LDA predicts that antipolar orthorhombic (Pbca) Hf0.5Zr0.5O2 with Al on 6.25% of the cation sites and Ta on 6.25% of the cation sites (clamped to the polar phase's (001) plane at -2% biaxial strain, in its own lowest orientation, one quasi-random Hf14Zr14Al2Ta2O64 cell) (remark: not checked against measurements) has an energy relative to the polar orthorhombic Pca2_1 film of -20.4 meV per formula unit. HSE06 on r²SCAN+rVV10 geometries gives P42/nmc tetragonal Hf0.5Zr0.5O2, Er on 6.25% of cation sites, compensating O vacancies on 1.56% of O sites (in-plane lattice fixed to the polar phase's (001) plane at -2% biaxial strain, most stable orientation of this phase, one Hf15Zr15Er2O63 special quasirandom structure) (remark: the same calculation in r2SCAN+rVV10 missed its lab check) an energy relative to the polar orthorhombic Pca2_1 film of 10.9 meV per formula unit.